Simulation summary

With DFT-r2SCAN, we obtain for an O atom (bonded to 1 Ga and 3 Zn; 3.09 Å from the defect) (the lower in coupling of 2 such) at an O vacancy (charge 0; the missing O was bonded to 1 Ga and 3 Zn; nearest metals Zn at 1.4 Å, Ga at 1.6 Å, Zn at 2.4 Å, Zn at 2.6 Å and Zn at 3.3 Å) in In-Ga-Zn oxide (amorphous, 1:3:6 metal atomic ratio) (remark: such values missed their lab check; a learned potential made the glass; includes a lasting rearrangement of the glass) a quadrupole coupling C_Q of ¹⁷O of -1.91 MHz and a field-gradient asymmetry η of 0.13. Calculations on the reaction O-AlMe2* + glycol → O-AlMe(OCH2CH2OH)* + CH4 (co-reactant's ligand exchange; following O-H* + AlMe3 → O-AlMe2* + CH4; the grafted Al is bonded to one O and one OH of the surface) on α-cristobalite SiO2(101) surface with 4.9 single silanol groups/nm² (cell area 1.63 nm²) with r2SCAN+rVV10 yield a calculated gap of the thin slab with its surface states (before the step) of 5.11 eV, a calculated gap of the thin slab with its surface states (at the transition state) of 5.95 eV and a calculated gap of the thin slab with its surface states (after the step, with any gaseous product gone) of 5.69 eV. Calculations on the reaction MoH2(EtCp)2* → MoH2(EtCp)* + (EtCp)* on Mo(110) precovered with 9.1 O per nm² (supercell area of 1.75 nm²) with r2SCAN+rVV10//rev-vdW-DF2 (remark: the same calculation in rev-vdW-DF2 missed its lab check on clean surfaces' barriers; an adsorbate's ring lies on the surface, and has nearly left its metal) yield an activation barrier from the adsorbed reactant of 0.21 eV. With DD-PBE0, we obtain for interstitial H in amorphous In-Ga-Sn-Zn oxide (In:Ga:Sn:Zn = 2:1:1:2) (sample #6, 145 atoms) (remark: a learned potential made the glass; not checked against measurements) a transition level below conduction band (+1/-1, between each charge's most stable site, counting only the hydride at -1) of -0.86 eV and a transition level below conduction band (+1/-1, between each charge's most stable site) of -0.59 eV. With r2SCAN ΔSCF, we obtain for a Zn atom (neighbours O at 1.97, 1.97, 2.03 and 2.07 Å; nearest metal Ga at 2.78 Å; 2.9 Å from the defect) at interstitial H (charge +1; as a hydroxyl; nearest metals Ga at 2.5 Å, Ga at 2.5 Å, Zn at 2.9 Å, In at 3.0 Å and In at 3.9 Å) in In-Ga-Zn oxide (amorphous, 1:2:1 metal atomic ratio) (remark: not checked against measurements; a learned potential made the glass; without the cell's charged background, about 0.2 eV higher per unit of positive charge) a core-level Zn 2p binding-energy shift (relative to its element's mean in the defect-free film) of 0.41 eV. Calculations on Si–O bond scission in aqueous Si(GeH3)3-OH, a molecular model of SiGe, by H2O with the aid of H3PO4 (extra explicit waters: 3, etchant: 1 M, mechanism: associative) with ωB97M-V/SMD//B3LYP-D4 (remark: this method missed its lab check) yield a gas-phase electronic part of the Gibbs energy barrier at 25 °C of 28.7 kJ/mol, a continuum solvation part of the Gibbs energy barrier at 25 °C of -12.3 kJ/mol, a zero-point part of the Gibbs energy barrier at 25 °C of 1.3 kJ/mol, a thermal enthalpy part of the Gibbs energy barrier at 25 °C of -0.3 kJ/mol and an entropic (-TΔS) part of the Gibbs energy barrier at 25 °C of 59.3 kJ/mol. Calculations on a Cl atom (bonded to Ge, and to Ti of the surface; one of 4 alike) of intact adsorbed GeCl4 on bare TiN(100) (coverage 0.86 per nm²) with RPBE ΔSCF on r2SCAN+rVV10 geometries (remark: its lab check passed, but had no case like this; partly dissociated, with a bond stretched by over 18%) yield a core-level Cl 2p3/2 binding energy (from the Fermi level, calibrated to one measured line) of 198.82 eV. Calculations on Al(CH3CH(CH2)CH3)F adsorbed on Al/Ru-terminated RuAl(110) with rev-vdW-DF2 yield a net Bader charge on the adsorbate of 0.64 e, a work function change on adsorption (one adsorbate per 1.01 nm²) of -0.12 eV and a highest harmonic wavenumber of the adsorbate of 3020 cm-1. With PBEsol + Kubo-Greenwood, we obtain for Ga randomly substituted for Rh in rhodium in Fm-3m (N_defects/N_sites = 12.0/100, static ions, directional average) a residual resistivity of 41.1 μΩ cm and a residual resistivity per defect concentration of 3.4 μΩ cm per % of sites. Calculations on SiH2I2 adsorbed on Si-terminated Mo3Si(110) precovered with 14.8 F per nm² (supercell area of 1.35 nm²) with optB88-vdW//rev-vdW-DF2 (remark: the same calculation in rev-vdW-DF2 missed its lab check on clean surfaces; the surface itself rearranges; the layer rearranges into a lower form than its reference; an adsorbed state may be short-lived; it may split as it lands; may include a further rebuilding of the surface) yield an adsorption energy (negative if bound) of -0.54 eV. Calculations on a Be_{Sn} center in tetragonal rutile tin dioxide with DFT-r2SCAN (remark: this charge state isn't settled) yield a displacement of the Be atom from the lattice site (charge +2) of 0.89 Å. Calculations on the bilayer with ZrS2 below and HfSSe above, AbC BaC stacking, HfSSe layered Se-Hf-S from the bottom (anion positions in capital letters, lowest plane first, strained to remove the lattice mismatch) with optB86b-vdW (remark: not checked against measurements) yield a calculated band gap of 0.4 eV.